Computed values

α-cristobalite SiO₂(101) surface with 4.9 single silanol groups/nm², reaction O-H* + AlBr3 → O-AlBr2* + HBr (first ligand exchange), simulation cell of area 1.63 nm²
functional: transition-state theory on RPBE//r²SCAN+rVV10
remark: r2SCAN+rVV10 missed its lab check on barriers; a lower path may exist; this method's largest rise lies between other states
log10(k/s⁻¹) from the adsorbed state at 100 °C: 2.5
log10(k/s⁻¹) from the adsorbed state at 200 °C: 4.5
log10(k/s⁻¹) from the adsorbed state at 300 °C: 5.8
log10(k/s⁻¹) from the adsorbed state at 400 °C: 6.7

hydroxylated α-Al2O3(0001), with 15.3 bridging OH per nm², reaction OH* + H2O2 → OOH* + H2O (surface group's replacement), 1.37 nm² cell
functional: transition-state theory on r²SCAN+rVV10
remark: not checked against measurements; a lower path may exist; the product isn't quite the equation's; the products lie above the transition state
log10(k/s⁻¹) from the adsorbed state at 100 °C: -24.9
log10(k/s⁻¹) from the adsorbed state at 200 °C: -16.8
log10(k/s⁻¹) from the adsorbed state at 300 °C: -11.5
log10(k/s⁻¹) from the adsorbed state at 400 °C: -7.8

β-Si3N4(0001) with 6.0 NH2 and 6.0 NH per nm², reaction N-SiH2(NEt2)* + NH3 + NH3 → N-SiH2(NH2)* + HNEt2 + NH3 (co-reactant's ligand exchange; following N-H* + SiH2(NEt2)2 → N-SiH2(NEt2)* + HNEt2; the grafted Si is bonded to one NH of the surface), 1.50 nm² cell
functional: transition-state theory on HSE06-D3(BJ)//r²SCAN+rVV10
remark: r2SCAN+rVV10 missed its lab check on barriers
log10(k/s⁻¹) from the adsorbed state at 100 °C: -7.0
log10(k/s⁻¹) from the adsorbed state at 200 °C: -3.9
log10(k/s⁻¹) from the adsorbed state at 300 °C: -1.8
log10(k/s⁻¹) from the adsorbed state at 400 °C: -0.4

otherwise Cl-covered Ge(001) with a (2×1) reconstruction, reaction C2H4(g) → C2H4* (addition to dangling bonds; one C atom bonds to each site) at the two atoms of one dimer (bare Ge and bare Ge), surface supercell of 2.56 nm²
functional: transition-state theory on rev-vdW-DF2//r²SCAN+rVV10
remark: r2SCAN+rVV10 missed its lab check on barriers
log10(k/s⁻¹) from the adsorbed state at 300 °C: 9.7
log10(k/s⁻¹) from the adsorbed state at 400 °C: 10.1
log10(k/s⁻¹) from the adsorbed state at 500 °C: 10.4